Computed values

Within r2SCAN+rVV10, (cyclopentadienyl)tris(dimethylamido)hafnium adsorbed on a full inhibitor layer of trichloro(propyl)silane (bound by Si(nPr)Cl3 → SiC3H7Cl2* + Cl*; 2.0 per nm²), less one molecule per cell, on bare Cu(111) (1.48 nm² cell) (remark: the inhibitors move aside, over an unknown barrier) is found to have a closest approach of the molecule's C to any surface Cu atom of 2.46 Å, a precursor Hf height relative to the top of the undisturbed layer (highest heavy atom) of 0.6 Å and a net molecular charge in the adsorbed state (Bader partitioning) of 0.17 e.